Simulation summary

We ran DFT-HSE06 on Al<sub>2</sub>InScO<sub>6</sub> (R3, rhombohedral) and found that its calculated lowest direct bandgap is 5.303 eV. We ran DFT-PBE on GeSiO4 (Cmmm) (on the lattice of ZrSiO4) and found that its K<sub>0</sub> is 67 GPa.